DFT results

1. Sn2GaNb5 (space group C2/c), neutral Sn monovacancy (V_Sn), 32-atom cell, from the pure elements: GGA-PBEsol E_form 3.55 eV
2. ZrMoS4 (space group P-3m1), neutral S vacancy (site 3 of 4), 48-atom cell, from the pure elements: MS1 (remark: doubtful: it includes the strain energy of another functional's geometry) E_form 3.32 eV